1. isolated ZrO<sub>2</sub>(111) slab of 5 cation planes built from the cubic P-43m phase, 2 O replaced by NH on each surface per 45 Å² cell: PBEsol on r2SCAN+rVV10 geometries (remark: not checked against measurements; the film left that phase as it relaxed, and what it became depends on the search) surface excess energy per unit area, averaged over the top and bottom surfaces and referenced to the crystal and free NH<sub>3</sub> and H<sub>2</sub>O at 0 K 1.785 J/m2, relative energy ΔE with the bulk m-phase (P21/c) and isolated NH<sub>3</sub> and H<sub>2</sub>O at 0 K as reference states 602.8 meV per cation